First-principles data

| formula | space group | case | theory | calculated HOMO-LUMO gap [eV] |
|---|---|---|---|---|
| Pb3SnSe2Te2 | P4mm | Sb substituting for Sn, 1 in 4 | HSE06 | 0.000 |
| trigonal Ga5InPSb5 | P3m1 | Si incorporated on the Ga sublattice (site 1 of 5), site fraction 1/20 | HSE06 | 0.000 |